Compound  Case  Theory  Remark  Result
Ga2O3 (amorphous)  nearest metal to an H on metal at an O vacancy holding one H (charge -1; with two electrons trapped on metals)  LAK on r2SCAN geometries  such values missed their lab check; a learned potential made the glass; some sites aren't minima in HSE06; some sites include a lasting rearrangement of the glass  size of the quadrupole coupling C_Q of ⁷¹Ga (mean over 24 sites where that is Ga) 25.2 MHz; size of the quadrupole coupling C_Q of ⁷¹Ga (lowest of 24 sites where that is Ga) 11.4 MHz; size of the quadrupole coupling C_Q of ⁷¹Ga (highest of 24 sites where that is Ga) 47.4 MHz; scatter (1σ) of the size of the quadrupole coupling C_Q of ⁷¹Ga (over 24 sites where that is Ga) 9.1 MHz; size of the quadrupole coupling C_Q of ⁷¹Ga (mean over the 7 sites where it's bonded to 3 O and 1 H) 23.6 MHz; size of the quadrupole coupling C_Q of ⁷¹Ga (mean over the 16 sites where it's bonded to 4 O and 1 H) 25.6 MHz
a-In–Ga–Zn–O with cation ratio In:Ga:Zn = 2:1:3  metal atom (of those within 4 Å) whose 1s level changes most at interstitial H (charge +1)  HSE06 on r2SCAN geometries  such values missed their lab check; a learned potential made the glass; some sites include a lasting rearrangement of the glass  size of the quadrupole coupling C_Q of ⁷¹Ga (mean over 4 sites where that is Ga) 25.9 MHz; size of the quadrupole coupling C_Q of ⁷¹Ga (lowest of 4 sites where that is Ga) 21.2 MHz; size of the quadrupole coupling C_Q of ⁷¹Ga (highest of 4 sites where that is Ga) 27.9 MHz; scatter (1σ) of the size of the quadrupole coupling C_Q of ⁷¹Ga (over 4 sites where that is Ga) 3.2 MHz